GGA-PBEsol predicts that Al3PAs2 (100) (I-4m2) (7.9 Å film) has an electron affinity of 4.47 eV.
GGA-PBEsol gives Ga5P3As2 (11-20) (R3m) (7.8 Å film) an electron affinity of 4.17 eV.
GGA-PBEsol predicts that baddeleyite-type NbNO (010) (P21/c) (10.0 Å film) has an electron affinity of 2.26 eV.
HSE06 predicts that Si_Al in a sheet of aluminum nitride (1 in 16) (remark: doubtful: the k-mesh, or the interpolation on it, may be too coarse) has a calculated maximum gap around the Fermi energy of 3.807 eV, a total spin magnetic moment of the cell of 1 μ_B and a maximum local spin moment of 0.015 μ_B.
LDA predicts that N_O (site 3 of 4) in magnesium zinc oxide Mg3ZnO4 (Pmm2) (1 in 16) has a total spin magnetic moment of the cell of 1 μ_B and a maximum local spin moment of 0.441 μ_B.
GGA-PBEsol predicts that GeSiO4 (001) (P21) (14.1 Å film) has a calculated energy gap of 2.85 eV.
GGA-PBEsol gives a neutral Ta-on-Ge antisite in TaTi3Si3Ge (Pmm2) (32-atom cell) a mean density of states in a window of roughly ±0.4 eV centred on E_F of 0.668 states/eV per atom.
PET-OMAD-S (machine-learned potential) gives V_P^{0} in GaInAlPSb2 (P21) (24-atom cell, from the pure elements) a defect formation energy of 2.50 eV.
When Si0.5Ge0.5 (alloy, amorphous) is measured, the optical gap is 1.45 eV (film, hydrogenated a-Si,Ge:H, about 50 at.% Ge, glow discharge, Tauc plot). GGA-PBE gives 2H-SiGe a calculated maximum gap around the Fermi energy of 0.390 eV and a calculated gap between the highest occupied and lowest unoccupied levels of 0.390 eV.
r²SCAN predicts that the (11-20) surface of ferroelectric LiTaO3 (R3c) (7.8 Å film) has a VBM depth below vacuum of 7.33 eV.
GGA-PBE predicts that orthorhombic strontium hafnate (001) (Pnma) (5.7 Å film) (remark: doubtful: it includes the strain energy of another functional's geometry) has a surface energy of 1.13 J m-2.
r²SCAN predicts that C11b molybdenum digermanide (remark: doubtful: it includes the strain energy of another functional's geometry) has a formation enthalpy of -0.12 eV per atom.
GGA-PBE predicts that the (101) surface of Rh2Cu (I4/mcm) (3.7 Å film) has a work function Φ of 4.77 eV.
GGA-PBEsol gives V_Cd^{0} (next to 4 S) in Cd2SSe (P3m1) (32-atom cell, from the pure elements) (remark: doubtful) a defect formation energy of 3.79 eV.
PW91 gives a slab cut parallel to the (111) plane of cobalt disilicide (about 12 Å thick) a calculated energy gap of 0.00 eV.
HSE06 predicts that the manganese iron vanadium oxide MnFeV2O7 (C2) (remark: doubtful) has a calculated maximum gap around the Fermi energy of 1.012 eV.